Pd at the Σ9 symmetric tilt grain boundary with [1-10] tilt axis and (114) habit plane in fcc Cu, substituting for Cu 1.0 Å from the boundary plane, one solute atom per 1.08 nm² / r²SCAN (remark: this method missed its lab check) / ΔE_seg (bulk Cu substitutional reference, negative = exothermic segregation) -0.02 eV
gold at the coincidence-lattice interface of copper (111) with the oxygen-terminated (0001) face of α-quartz SiO2, one solute atom per 0.66 nm², matched at 4:1 surface cells, rotated by 0°, SiO2 strained by 2.8% and 2.8% / RPBE (remark: not checked against measurements; an idealized interface, with no sites tried inside the SiO2) / segregation energy at the most stable site, relative to a substitutional site in bulk Cu (negative = favorable segregation) -0.15 eV
Nb segregant at the N-terminated Cu(111)/WC-type TaN(0001) coincidence interface, substituting on the most compressed Cu site, one solute atom per 0.66 nm², matched at 4:3 surface cells, rotated by 30°, TaN strained by -0.6% and -0.6% / r²SCAN (remark: not checked against measurements; an idealized interface, with no sites tried inside the TaN; may depend strongly on the coverage; the two sides sheared, so it depends on the coverage) / ΔE_seg (bulk Cu substitutional reference, negative = exothermic segregation) 0.02 eV
argon at the coincidence-lattice interface of copper (111) with the (0001) face of β-phase Si3N4, substituting on the most open Cu site, one solute atom per 0.50 nm², matched at 9:1 surface cells, rotated by 0°, Si3N4 strained by -0.3% and -0.3% / r²SCAN (remark: not checked against measurements; an idealized interface, with no sites tried inside the Si3N4) / ΔE_seg (bulk Cu substitutional reference, negative = exothermic segregation) -2.28 eV
interfacial Sc in the Cu(111)/bcc-Ta(110) coincidence-lattice supercell, substituting on the most open Cu site, one solute atom per 0.78 nm², matched at 14:10 surface cells, rotated by 10.2°, Ta strained by 3.1% and -2.7% / r²SCAN (remark: not checked against measurements; an idealized interface, with no sites tried inside the Ta) / ΔE_seg (bulk Cu substitutional reference, negative = exothermic segregation) -0.01 eV
P solute atom at a CSL interface of Cu(111) and Ti(0001), substituting on the most compressed Cu site, one solute atom per 0.66 nm², matched at 4:3 surface cells, rotated by 30°, Ti strained by -0.6% and -0.6% / r²SCAN (remark: not checked against measurements; an idealized interface, with no sites tried inside the Ti) / ΔE_seg (bulk Cu substitutional reference, negative = exothermic segregation) -0.13 eV
Ni at the coincidence interface of Cu(111) with N-terminated wurtzite AlN(000-1), substituting on the most compressed Cu site, one solute atom per 0.72 nm², matched at 13:9 surface cells, rotated by 13.9°, AlN strained by -2.2% and -2.2% / r²SCAN (remark: not checked against measurements; an idealized interface, with no sites tried inside the AlN; the cell's two interfaces act on each other across the thin layer) / ΔE_seg (bulk Cu substitutional reference, negative = exothermic segregation) -0.06 eV
Re at the coincidence heterointerface of Cu(111) on Si-terminated 3C-SiC(111), substituting for Cu 1.0 Å from the interface plane, one solute atom per 0.72 nm², matched at 13:9 surface cells, rotated by 13.9°, SiC strained by -1.4% and -1.4% / r²SCAN (remark: not checked against measurements; an idealized interface, with no sites tried inside the SiC) / ΔE_seg (bulk Cu substitutional reference, negative = exothermic segregation) -1.15 eV